Within r²SCAN+rVV10, a slab model of the monoclinic HfO2 (-111) surface (P21/c, free-standing, 5 cation layers) (each surface carrying 6 added H2O per 44 Å²) (remark: not checked against measurements) is found to have an average Bader charge of surface H2O bonded to 1 cation of 0.01 e.